{"compound": "Al4BaSe7", "space_group": "Pc", "method": "r2SCAN+rVV10 and r2SCAN", "remark": "signs depend on the cell's orientation", "piezoelectric strain tensor component d31 [pC/N]": -0.3, "piezoelectric strain tensor component d32 [pC/N]": -4.3, "piezoelectric strain tensor component d33 [pC/N]": 5.6, "piezoelectric strain tensor component d35 [pC/N]": 15.1}
{"compound": "Ga2SiO4F2", "space_group": "Pnma", "system": "for T = 300 K", "method": "r2SCAN", "wavenumber below which modes carry 50% of the heat in a polycrystal with 100 nm grains [cm^-1]": 91, "wavenumber below which modes carry 90% of the heat in a polycrystal with 100 nm grains [cm^-1]": 237}
{"compound": "orthorhombic trithallium lead pentabromide", "method": "r2SCAN+rVV10 and r2SCAN", "elastic constant C44 [GPa]": 10.4, "elastic constant C55 [GPa]": 10.9, "elastic constant C66 [GPa]": 11.5}
{"compound": "molybdenum sulfide selenide (MoSeS)", "space_group": "P-6m2", "system": "for T = 600 K", "method": "r2SCAN+rVV10", "median phonon MFP for thermal transport [nm]": 68, "median group velocity of heat-carrying phonons [km/s]": 3.3, "thermal-conductivity-weighted median phonon lifetime [ps]": 16}
{"compound": "Ba2ZrTiO6", "space_group": "Fm-3m", "method": "r2SCAN", "phonon-induced slope of Eg(T) at room temperature without thermal expansion [meV/K]": -0.13, "electron-phonon zero-point renormalization of the band gap (fixed lattice) [meV]": -392, "phonon-induced band gap shift at room temperature (fixed lattice, including zero-point motion) [meV]": -395}
{"compound": "Hg2Ag2BaO4", "space_group": "P4/nbm", "system": "electrons as charge carriers", "method": "HSE06 + spin-orbit coupling", "S at carrier concentration 1e+18 cm⁻³ and T = 600 K [uV/K]": -438, "S at carrier concentration 1e+19 cm⁻³ and T = 600 K [uV/K]": -246, "S at carrier concentration 1e+20 cm⁻³ and T = 600 K [uV/K]": -92}
{"compound": "C4H14CdCl4N2", "space_group": "P2_1/c", "system": "electrons as charge carriers", "method": "HSE06 + spin-orbit coupling", "S at carrier concentration 1e+18 cm⁻³ and T = 900 K [uV/K]": -617, "S at carrier concentration 1e+19 cm⁻³ and T = 900 K [uV/K]": -419, "S at carrier concentration 1e+20 cm⁻³ and T = 900 K [uV/K]": -225, "S at carrier concentration 1e+21 cm⁻³ and T = 900 K [uV/K]": -56}
{"compound": "SiAsTe3", "space_group": "R-3", "system": "electrons", "method": "r2SCAN + spin-orbit coupling", "remark": "The undoped crystal's own electrons and holes change the coefficient by 10 μV/K or more up to 10¹⁹ per cm³ at 900 K, and the second set's often at heavier doping and lower temperature too. Those values hang on the gap, and on giving electrons and holes the same relaxation time. r2SCAN usually makes a gap too narrow. HSE06 gives these bands a gap of 0.89 eV", "S at carrier concentration 1e+18 cm⁻³ and T = 300 K [uV/K]": -333, "S at carrier concentration 1e+19 cm⁻³ and T = 300 K [uV/K]": -199, "S at carrier concentration 1e+20 cm⁻³ and T = 300 K [uV/K]": -104, "S at carrier concentration 1e+21 cm⁻³ and T = 300 K [uV/K]": -34}
{"compound": "Pt2Mo-type VNi2", "space_group": "Immm", "method": "r2SCAN", "rms atomic displacement of vanadium per Cartesian direction at 0 K [angstrom]": 0.041, "rms atomic displacement of nickel per Cartesian direction at 0 K [angstrom]": 0.039}
{"compound": "AgCu2NbSe4", "space_group": "P-42m", "method": "r2SCAN and r2SCAN+rVV10", "remark": "signs depend on the cell's orientation", "Pockels coefficient r41 [pm/V]": 0.56, "Pockels coefficient r63 [pm/V]": 0.49}
{"compound": "BaRu2Ge2", "space_group": "Fddd", "method": "r2SCAN", "ωp [eV]": 1.7, "RMS Fermi speed [×10⁶ m/s]": 0.26, "total DOS at the Fermi level (both spins) [per eV per atom]": 0.33, "electron-phonon interaction constant λel-ph": 0.20, "electron–phonon transport coupling constant λtr": 0.20, "phonon energy at 50% of the integrated transport EPC strength λtr [meV]": 14}
{"compound": "nickel dioxide (NiO2)", "space_group": "P6_3mc", "method": "r2SCAN", "ordinary refractive index": 3.646, "refractive index for light polarized along the c axis": 2.091}
{"compound": "Cu2ZnSiSe2S2", "space_group": "C2", "method": "r2SCAN", "remark": "signs depend on the cell's orientation", "piezo constant e14 [C/m2]": 0.00, "piezo constant e16 [C/m2]": 0.04, "piezo constant e21 [C/m2]": 0.06, "piezo constant e22 [C/m2]": 0.02, "piezo constant e23 [C/m2]": -0.03, "piezo constant e25 [C/m2]": -0.02}
{"compound": "SnCrPdO6", "space_group": "P4_2nm", "method": "r2SCAN", "Δa/a (%) per 1% ΔV/V": 0.40, "percent expansion of the c axis for 1% volume expansion": 0.21}
{"compound": "Mg14CuCaO16", "space_group": "Pmmm", "system": "for T = 600 K", "method": "r2SCAN", "wavenumber below which modes carry 50% of the heat in a polycrystal with 100 nm grains [cm^-1]": 128, "wavenumber below which modes carry 90% of the heat in a polycrystal with 100 nm grains [cm^-1]": 368}
{"compound": "α-rubidium azide", "method": "r2SCAN", "rms vibrational amplitude of rubidium in the c direction at 298 K [angstrom]": 0.146, "rms displacement of Rb perpendicular to c at 298 K [angstrom]": 0.157, "rms vibrational amplitude of nitrogen in the c direction at 298 K [angstrom]": 0.194, "rms displacement of N perpendicular to c at 298 K [angstrom]": 0.153}